Simulation summary

Cu in Fm3̄m, cubic, brittle cleavage on a (100) plane containing an interstitial hydrogen layer, 3.92 H per nm² or 1 per 4 primitive cells of the plane, neutral cell, cut between atomic planes 1.79 Å apart
functional: r2SCAN
remark: not checked against measurements
relaxed W_sep (total for the two surfaces): 3.05 J/m²

β-Ga2O3 (C2/m) with Ta on 8.33% of the Ga sites (3.2×10²¹ cm⁻³), periodic array of neutral dopants, site beside 6 O, at the undoped r2SCAN lattice, site symmetry m, no spin-orbit coupling
functional: r2SCAN
remark: not checked against measurements; one dopant per cell can't show mixed charge states; dopant states pin the Fermi level, so the carrier count is an estimate
free-electron-to-donor ratio n/ND: 0.67